DFT results

formula  space group  theory  result
ZnPdLa2O6  R-3  SCAN+rVV10  CBM effective mass 1.43 m_0
MnCr3Te4  P-42m  DFT (LDA)  formation enthalpy 0.34 eV/atom